DFT results

crystal & symmetry & system & theory & remark & result \\
\hline
triclinic C$_{24}$H$_{12}$B$_2$N$_4$S$_4$ & No. 2 & at 1.5 GPa & r2SCAN+D3(BJ) & - & lowest optical phonon at the zone centre (negative if imaginary) 40.09 cm⁻¹ \\
tetragonal Al2 Au1 Co2 Fe1 Ti2 & No. 115 & - & SevenNet-l3i5 (machine-learned potential) & not the ground state; doubtful: it relaxed to a cell whose proportions differ from the given one's by over 8% & volume 13.3 Å³ per atom \\
monoclinic Au3 Cu3 Pt2 & No. 10 & - & DFT-r2SCAN & - & lattice constant a 4.686 Å; lattice constant b 2.784 Å; lattice constant c 9.244 Å; density 16.26 g/cm³; mean distance to the nearest neighbour 2.668 Å; β of the conventional cell 97.10 ° \\
HfTi2C2 & P3m1 & at 2.5 GPa & DFT-r2SCAN & - & change in volume -1.633 % \\